Task: estimate the r2SCAN meta-GGA result for ZrNb2Fe9 in R-3m.
Answer: density 7.92 g/cm³, energy above competing phases 31 meV/atom, cohesive energy 5.08 eV/atom and states at Fermi level 0.65 per eV per atom

Task: estimate the r2SCAN meta-GGA result for orthorhombic NbCu₂KSe₄ in #40.
Answer: density 4.56 g/cm³, energy above competing phases -2 meV/atom and cohesive energy 4.02 eV/atom

Task: estimate the r2SCAN meta-GGA result for breyite (CaSiO3) in P-1.
Answer: density 3.08 g/cm³, energy above competing phases 14 meV/atom and cohesive energy 6.30 eV/atom
In experiments on it, the density is 2.909 g/cm³ (wollastonite, 298 K, X-ray).

Task: estimate the r²SCAN+U result for Magnéli phase V5O9 in P-1.
Answer: density 4.67 g/cm³, energy above competing phases 3 meV/atom and states at Fermi level 0.12 per eV per atom